- triclinic B2 F7 N1 O1 (P1, triclinic): r2SCAN+rVV10 computed bandgap energy 3.34 eV